[SevenNet-0 (machine-learned potential)] monoclinic Y₆PtTe₃S₂ [C2/m, monoclinic], Br_Te (site 1 of 2), 1 in 12: substitution energy E_sub = 0.4 eV
[MACE-MPA-0 (machine-learned potential)] monoclinic SiO₂ [C2/m, monoclinic], As_O (site 8 of 8), 1 in 24: substitution energy E_sub = 6.0 eV
[r2SCAN+rVV10] monoclinic Zr₃Ir [C2, monoclinic], Cu_Ir, 1 in 8 (remark: doubtful: it includes the strain energy of another functional's geometry): substitution energy E_sub = 2.1 eV
[HSE06] Ti2Pd3In [P-3m1], Zn substituting for Pd (next to 1 In, 6 Pd and 7 Ti), 1 in 18: substitution energy E_sub = 0.5 eV
[r2SCAN+SOC] monoclinic Ti₄Al [C2/c, monoclinic], Tl_Al, 1 in 6 (remark: doubtful: it includes the strain energy of another functional's geometry): substitution energy E_sub = 0.9 eV
[TM] cubic double perovskite Sr₂AlNbO₆, Ru_Al, 1 in 4 (remark: doubtful: it includes the strain energy of another functional's geometry): substitution energy E_sub = 6.4 eV
[LDA] monoclinic CaGa₄O₇ [C2/c, monoclinic], C_O (site 1 of 4), 1 in 14 (remark: doubtful: it includes the strain energy of another functional's geometry): substitution energy E_sub = 8.6 eV
[r²SCAN] Ta2VO6 [P42/mnm], Al substituting for V, 1 in 4 (remark: not the ground state): substitution energy E_sub = -0.3 eV
[PET-OMat-S (machine-learned potential)] tetragonal SnS₂ [I4̄2d, tetragonal], Al_Sn, 1 in 10 (remark: doubtful: it relaxed to a cell whose proportions differ from the given one's by over 8%): substitution energy E_sub = -1.0 eV
[r²SCAN] hexagonal Mo₄GaGeC₂ [P6̄m2, hexagonal], Zn_Ge, 1 in 4: substitution energy E_sub = 0.0 eV
[r²SCAN] rhombohedral Sc₆TeO₁₂ [R3̄, rhombohedral], Ga_Sc, 1 in 12: substitution energy E_sub = 5.1 eV
[PBEsol] RuO2 [P42/mnm], Br substituting for O, 1 in 16: substitution energy E_sub = 3.8 eV
[PET-OMat-S+D3(BJ) (machine-learned potential)] rhombohedral Sr₃Bi₂Se₆ [R3̄m, rhombohedral], As_Bi, 1 in 6: substitution energy E_sub = 1.0 eV
[GAM] Cd7S6Se [R3m], As substituting for S (site 2 of 6), 1 in 18 (remark: doubtful: it includes the strain energy of another functional's geometry): substitution energy E_sub = 2.4 eV
[PBEsol] Heusler FeCo2Ge [Fm-3m], Mg substituting for Fe, 1 in 8: substitution energy E_sub = -0.3 eV
[PBEsol] orthorhombic La₂AgCu₃As₄ [C222, orthorhombic], Ge_As (site 2 of 3), 1 in 12 (remark: doubtful): substitution energy E_sub = 0.2 eV
[HSE06+D3(BJ)] trigonal HfZr₃S₄Se₄ [P3, trigonal], P_S (next to 1 Hf and 2 Zr), 1 in 12 (remark: doubtful: it includes the strain energy of another functional's geometry): substitution energy E_sub = 3.0 eV
[AM05] rock-salt ScSe [Fm-3m], Li substituting for Sc, 1 in 16 (remark: doubtful: it includes the strain energy of another functional's geometry): substitution energy E_sub = -0.3 eV
[r²SCAN] MgIrP [Pnma], Zn substituting for Mg, 1 in 8: substitution energy E_sub = 1.4 eV
[r2SCAN+SOC] Ca3Pd2Au7 [C2/m], Zr substituting for Ca (20-fold site), 1 in 9 (remark: doubtful: it includes the strain energy of another functional's geometry): substitution energy E_sub = 1.9 eV
[BEEF-vdW] SrMg5In2 [Immm], Ge substituting for In, 1 in 6: substitution energy E_sub = -0.4 eV
[HSE06] ZrIrRhIn [I-4m2], Cu substituting for Ir, 1 in 8: substitution energy E_sub = 1.7 eV
[PET-MAD-S 1.6 (machine-learned potential)] CaY2ZrAs4 [P2/m], Se substituting for As (next to 1 Ca, 3 Y and 2 Zr), 1 in 16: substitution energy E_sub = -0.9 eV
[PBEsol] Cd2ZnO3 [Imm2], Ga substituting for Cd, 1 in 10: substitution energy E_sub = -2.2 eV